First-principles data

[DFT-r2SCAN] non-crystalline InGaZnO4 formed by cooling at 270 kelvin per picosecond, O atom (bonded to 1 In and 2 Ga; 3.38 Å from the defect) at an O vacancy (charge +2; the missing O was bonded to 3 In and 1 Ga; nearest metals In at 2.2 Å, In at 2.3 Å, Ga at 2.3 Å, In at 2.7 Å and In at 3.4 Å) (remark: not checked against measurements; a learned potential made the glass; the structure isn't a minimum in HSE06; without the cell's charged background, about 0.2 eV higher per unit of positive charge; with the core hole its sign may differ): initial-state O 1s binding energy relative to the average for oxygen in the defect-free film = 0.45 eV, defect-induced initial-state shift in the O 1s binding energy of the same atom = 0.11 eV
[DFT-r2SCAN] non-crystalline In–Ga–Zn oxide with [In]:[Ga]:[Zn] = 5:1:6, O atom (bonded to 2 In and 2 Zn; 2.86 Å from the defect) at an O vacancy (charge +2; the missing O was bonded to 4 In; nearest metals In at 1.7 Å, In at 2.1 Å, In at 2.3 Å, In at 2.5 Å and Zn at 3.2 Å) (remark: not checked against measurements; a learned potential made the glass; includes a lasting rearrangement of the glass; without the cell's charged background, about 0.2 eV higher per unit of positive charge; with the core hole its sign may differ): initial-state O 1s binding energy relative to the average for oxygen in the defect-free film = 0.14 eV, defect-induced initial-state shift in the O 1s binding energy of the same atom = 0.00 eV
[DFT-r2SCAN] amorphous-phase In2O3, O atom (bonded to 4 In; 3.20 Å from the defect) at an O vacancy (charge 0; the missing O was bonded to 3 In; nearest metals In at 1.5 Å, In at 2.0 Å, In at 2.3 Å, In at 3.4 Å and In at 3.6 Å) (remark: not checked against measurements; a learned potential made the glass; it may ionize in a larger cell; with the core hole its sign may differ): initial-state O 1s binding energy relative to the average for oxygen in the defect-free film = 0.08 eV, defect-induced initial-state shift in the O 1s binding energy of the same atom = 0.00 eV
[DFT-r2SCAN] non-crystalline In–Ga–Zn oxide with [In]:[Ga]:[Zn] = 4:1:1, O atom (bonded to 2 In and 1 Ga; 3.14 Å from the defect) at interstitial H (charge +1; as a hydroxyl; nearest metals In at 2.4 Å, In at 2.8 Å, In at 2.8 Å, In at 2.9 Å and Ga at 3.0 Å) (remark: not checked against measurements; a learned potential made the glass; without the cell's charged background, about 0.2 eV higher per unit of positive charge; with the core hole its sign may differ): initial-state O 1s binding energy relative to the average for oxygen in the defect-free film = -0.03 eV, defect-induced initial-state shift in the O 1s binding energy of the same atom = 0.12 eV
[DFT-r2SCAN] non-crystalline In–Ga–Zn oxide with [In]:[Ga]:[Zn] = 1:1:4, O atom (bonded to 2 In and 1 Zn; 3.16 Å from the defect) at interstitial H (charge -1; as H on metal; nearest metals Zn at 1.6 Å, Zn at 1.7 Å, Zn at 2.9 Å, Ga at 3.2 Å and In at 3.5 Å) (remark: not checked against measurements; a learned potential made the glass; usually not the lowest form at this charge; includes a lasting rearrangement of the glass; without the cell's charged background, about 0.2 eV higher per unit of positive charge; with the core hole its sign may differ): initial-state O 1s binding energy relative to the average for oxygen in the defect-free film = -0.18 eV, defect-induced initial-state shift in the O 1s binding energy of the same atom = 0.08 eV
[DFT-r2SCAN] non-crystalline In–Ga–Zn oxide with [In]:[Ga]:[Zn] = 1:1:2, O atom (bonded to 1 Ga and 2 Zn; 3.88 Å from the defect) at an O vacancy (charge +2; the missing O was bonded to 2 In and 2 Zn; nearest metals Zn at 2.0 Å, In at 2.4 Å, In at 2.4 Å, Zn at 3.0 Å and Ga at 3.4 Å) (remark: not checked against measurements; a learned potential made the glass; includes a lasting rearrangement of the glass; without the cell's charged background, about 0.2 eV higher per unit of positive charge; with the core hole its sign may differ): initial-state O 1s binding energy relative to the average for oxygen in the defect-free film = -0.33 eV, defect-induced initial-state shift in the O 1s binding energy of the same atom = 0.08 eV
[DFT-r2SCAN] non-crystalline In–Ga–Zn oxide with [In]:[Ga]:[Zn] = 5:1:3, O atom (bonded to 3 In; 3.00 Å from the defect) (the higher in shift of 2 such) at an O vacancy (charge 0; the missing O was bonded to 3 In and 1 Zn; nearest metals Zn at 1.6 Å, In at 2.0 Å, In at 2.2 Å, In at 2.4 Å and In at 3.6 Å) (remark: not checked against measurements; a learned potential made the glass; it may ionize in a larger cell; with the core hole its sign may differ): initial-state O 1s binding energy relative to the average for oxygen in the defect-free film = -0.30 eV, defect-induced initial-state shift in the O 1s binding energy of the same atom = 0.09 eV
[DFT-r2SCAN] amorphous Ga2O3, O atom (bonded to 3 Ga; 3.40 Å from the defect) at interstitial H (charge +1; as a hydroxyl; nearest metals Ga at 2.3 Å, Ga at 2.4 Å, Ga at 2.5 Å, Ga at 2.7 Å and Ga at 3.1 Å) (remark: not checked against measurements; a learned potential made the glass; without the cell's charged background, about 0.2 eV higher per unit of positive charge; with the core hole its sign may differ): initial-state O 1s binding energy relative to the average for oxygen in the defect-free film = 0.09 eV, defect-induced initial-state shift in the O 1s binding energy of the same atom = -0.07 eV
[DFT-r2SCAN] non-crystalline In–Ga–Zn oxide with [In]:[Ga]:[Zn] = 3:2:1, O atom (bonded to 2 Ga and 2 Zn; 3.89 Å from the defect) at an O vacancy holding two H (charge 0; as two H on metals; the missing O was bonded to 2 In, 1 Ga and 1 Zn; nearest metals Zn at 1.9 Å, Ga at 2.1 Å, In at 2.5 Å, In at 3.1 Å and In at 3.6 Å) (remark: not checked against measurements; a learned potential made the glass; with the core hole its sign may differ): initial-state O 1s binding energy relative to the average for oxygen in the defect-free film = 0.42 eV, defect-induced initial-state shift in the O 1s binding energy of the same atom = -0.02 eV
[DFT-r2SCAN] non-crystalline In–Ga–Zn oxide with [In]:[Ga]:[Zn] = 4:2:3, O atom (bonded to 2 In and 1 Ga; 2.91 Å from the defect) at interstitial H (charge -1; as a hydroxyl; nearest metals Zn at 2.4 Å, Zn at 2.6 Å, Ga at 2.7 Å, In at 2.8 Å and In at 2.8 Å) (remark: not checked against measurements; a learned potential made the glass; metals trap two of the electrons, and in HSE06 such forms are almost never as stable as charge +1; without the cell's charged background, about 0.2 eV higher per unit of positive charge; with the core hole its sign may differ): initial-state O 1s binding energy relative to the average for oxygen in the defect-free film = -0.54 eV, defect-induced initial-state shift in the O 1s binding energy of the same atom = -0.24 eV
[DFT-r2SCAN] non-crystalline In–Ga–Zn oxide with [In]:[Ga]:[Zn] = 1:3:2, O atom (bonded to 2 In, 1 Ga and 1 Zn; 2.94 Å from the defect) at an O vacancy holding one H (charge +1; as H on metal; the missing O was bonded to 1 In, 1 Ga and 2 Zn; nearest metals Ga at 1.8 Å, Zn at 1.9 Å, In at 2.4 Å, Zn at 2.6 Å and Ga at 3.6 Å) (remark: not checked against measurements; a learned potential made the glass; without the cell's charged background, about 0.2 eV higher per unit of positive charge; with the core hole its sign may differ): initial-state O 1s binding energy relative to the average for oxygen in the defect-free film = 0.41 eV, defect-induced initial-state shift in the O 1s binding energy of the same atom = 0.03 eV
[DFT-r2SCAN] non-crystalline In–Ga–Zn oxide with [In]:[Ga]:[Zn] = 3:1:2, O atom (bonded to 2 In and 1 Zn; to 2 In and 2 Zn without the defect; 2.88 Å from the defect) at an O vacancy holding two H (charge 0; as two H on metals; the missing O was bonded to 2 In and 1 Ga; nearest metals In at 1.8 Å, Ga at 2.1 Å, In at 2.4 Å, Ga at 3.1 Å and Zn at 3.4 Å) (remark: not checked against measurements; a learned potential made the glass; includes a lasting rearrangement of the glass; with the core hole its sign may differ): initial-state O 1s binding energy relative to the average for oxygen in the defect-free film = -0.30 eV, defect-induced initial-state shift in the O 1s binding energy of the same atom = -0.29 eV
[DFT-r2SCAN] a-InZnO (In:Zn = 1:3), O atom (bonded to 1 In and 3 Zn; 2.84 Å from the defect) at interstitial H (charge -1; as H on metal; nearest metals Zn at 1.6 Å, Zn at 1.8 Å, In at 2.2 Å, Zn at 2.6 Å and Zn at 3.4 Å) (remark: not checked against measurements; a learned potential made the glass; usually not the lowest form at this charge; includes a lasting rearrangement of the glass; without the cell's charged background, about 0.2 eV higher per unit of positive charge; with the core hole its sign may differ): initial-state O 1s binding energy relative to the average for oxygen in the defect-free film = -0.12 eV, defect-induced initial-state shift in the O 1s binding energy of the same atom = -0.16 eV